First-principles data

r2SCAN meta-GGA predicts that Heusler ScCo2Sn has a Co–Sn nearest-neighbor distance of 2.69 Å and a Sc–Co nearest-neighbor distance of 2.69 Å.
r2SCAN+rVV10 gives NaFeCl14 (P1) an effective mass of electrons of 13.00 m₀.